DFT results

* tetragonal CaNi$_4$Au$_8$ [No. 139]: r2SCAN mean Bader basin volume V$_{Bader}$ of Ca 12.6 Å^3, mean Bader basin volume V$_{Bader}$ of Ni 11.2 Å^3, mean Bader basin volume V$_{Bader}$ of Au 19.2 Å^3